Computed values

Within r²SCAN+rVV10, I4/mmm Sr2ZnN2(001) on Fm-3m NaCl(100), fit 2 is found to have an interfacial work of separation of 0.298 J/m^2, a smallest cross-interface atomic separation of 2.47 Å and an interface dipole (ID) of -0.432 eV.

Within r²SCAN+rVV10 with HSE06 band edges, CaMg2As2(10-11) [P-3m1] grown on BeO(10-10) [P63mc] is found to have a VBO (CaMg2As2 relative to BeO) of 4.77 eV and a CBO (CaMg2As2 relative to BeO) of -2.98 eV.

Within r²SCAN+rVV10, the ZrSe2(0001) [P-3m1]/GeSe(100) [Pnma] interface is found to have an interfacial work of separation of 0.323 J/m^2, a smallest cross-interface atomic separation of 3.25 Å and an interface dipole (ID) of 0.398 eV.

Within r²SCAN+rVV10 with HSE06 band edges, SrZnF4(001) [I41/a] grown on Bi2S3(100) [Pnma] is found to have a VBO (SrZnF4 relative to Bi2S3) of -3.40 eV and a CBO (SrZnF4 relative to Bi2S3) of 2.63 eV.

GaAs/GaP on In0.344Ga0.656P(001) was studied in HSE06 + SOC, where its CBO (GaP relative to GaAs) equals 0.00131 eV, its VBO (GaAs relative to GaP) equals 0.406 eV, its calculated Eg(GaAs) equals 1.37 eV and its calculated Eg(GaP) equals 1.78 eV.

Within r²SCAN+rVV10, the Nb4N5(100) [I4/m]/Cu(111) [Fm-3m] interface, coincidence cell 3 is found to have an interfacial work of separation of 2.05 J/m^2, a smallest cross-interface atomic separation of 1.93 Å and a contact potential across the interface of -1.78 eV.

Within r²SCAN+rVV10, the Mg3P2(100) [Ia-3]/Si(100) [Fd-3m] interface, coincidence cell 2 is found to have a smallest cross-interface atomic separation of 2.23 Å and an interface dipole (ID) of -0.531 eV.

Si(100) [Fd-3m] grown on Tl2PtCl6(110) [Fm-3m], coincidence cell 3 was studied in r²SCAN+rVV10 with HSE06 band edges, where its VBO (Si relative to Tl2PtCl6) equals 2.04 eV and its CBO (Si relative to Tl2PtCl6) equals 0.592 eV.

R3m InSe(0001) on R-3m CuAlO2(01-12) was studied in r²SCAN+rVV10, where its interfacial work of separation equals 0.331 J/m^2, its smallest cross-interface atomic separation equals 2.99 Å and its interface dipole (ID) equals 0.0219 eV.

P42/nmc HfO2(100) on F-43m InP(110) was studied in r²SCAN+rVV10, where its interfacial work of separation equals 0.738 J/m^2, its smallest cross-interface atomic separation equals 2.07 Å and its interface dipole (ID) equals -1.57 eV.

Within r²SCAN+rVV10, Fm-3m Ni(110) on Pnma SrY2O4(100), fit 3 is found to have a smallest cross-interface atomic separation of 1.96 Å and an interface dipole (ID) of 2.38 eV.

Within r²SCAN+rVV10, the Pt(100) [Fm-3m]/W(100) [Pm-3n] interface, coincidence cell 2 is found to have an interfacial work of separation of 6.09 J/m^2, a smallest cross-interface atomic separation of 2.43 Å and a contact potential across the interface of 1.39 eV.

F-43m CdSe(110) on P41212 SiO2(100) was studied in r²SCAN+rVV10 with HSE06 band edges, where its VBO (CdSe relative to SiO2) equals 3.27 eV and its CBO (CdSe relative to SiO2) equals -2.89 eV.

ScPt3(100) [Pm-3m]/Bi2GeO5(100) [Cmc21], coincidence cell 2 was studied in r²SCAN+rVV10 with HSE06 band edges (remark: this method failed a lab check: a barrier's change between two metals on one substrate), where its n-type Schottky barrier height equals 0.948 eV and its p-type Schottky barrier height equals 2.58 eV.

Within HSE06 + SOC, the Zn0.0625Cd0.9375Te/In0.5Al0.5Sb heterojunction, coherently strained to (110)-oriented Zn0.0625Cd0.9375Te is found to have a VBO (Zn0.0625Cd0.9375Te relative to In0.5Al0.5Sb) of -0.632 eV, a calculated Eg(Zn0.0625Cd0.9375Te) of 1.29 eV and a calculated Eg(In0.5Al0.5Sb) of 0.601 eV.

Sc7SiS5 [Cmcm, No. 63] was studied in r2SCAN, where its ΔHf equals -1.78 eV per atom.

Within r2SCAN, RbYSe2O6 [Pnma, No. 62] is found to have a shear modulus of 17 GPa and an E of 42 GPa.

NaF(100) [Fm-3m] grown on CsPbF3(100) [Pm-3m] was studied in r²SCAN+rVV10 with HSE06 band edges, where its VBO (NaF relative to CsPbF3) equals -4.13 eV and its CBO (NaF relative to CsPbF3) equals 1.95 eV.

Within r²SCAN+rVV10, the InAs(111)A [F-43m]/WSe2(0001) [P63/mmc] interface is found to have an interfacial work of separation of 0.343 J/m^2, a smallest cross-interface atomic separation of 3.40 Å and an interface dipole (ID) of 0.147 eV.

Within r2SCAN, the GaP(110)–Tm interface is found to have a γ_int of -2.66 J/m^2.

Within r²SCAN+rVV10 with HSE06 band edges, Pm-3m TmAu(111) on F-43m CuI(111)A, fit 2 (remark: this method failed a lab check: a barrier's change between two metals on one substrate; 4f levels left out) is found to have an n-type Schottky barrier height of 1.17 eV and a p-type Schottky barrier height of 1.38 eV.

Within r²SCAN+rVV10, the BaTiO3(100) [P4mm]/InSe(0001) [P63/mmc] interface is found to have an interfacial work of separation of 0.338 J/m^2, a smallest cross-interface atomic separation of 2.98 Å and an interface dipole (ID) of 0.114 eV.

P4/mmm FePt(101) on R-3m Sr3P2O8(0001) was studied in r²SCAN+rVV10 with HSE06 band edges (remark: this method failed a lab check: a barrier's change between two metals on one substrate), where its n-type Schottky barrier height equals 3.37 eV and its p-type Schottky barrier height equals 4.16 eV.

LiCl(100) [Fm-3m] grown on AgTaF6(001) [P42/mcm] was studied in r²SCAN+rVV10 with HSE06 band edges, where its VBO (LiCl relative to AgTaF6) equals 0.566 eV and its CBO (LiCl relative to AgTaF6) equals 3.26 eV.